Computed values

ScAlO3 [R-3], neutral Sc vacancy, 40-atom cell | DFT (PBEsol) | total magnetization of the cell: 3 μB | largest local magnetic moment (spin contribution): 0.470 μB
Cd3Pb3Se2STe3 [Cm] | DFT (PBE) | average distance d_avg from Se to the 6 nearest atoms: 3.015 Å | average distance d_avg from S to the 6 nearest atoms: 2.939 Å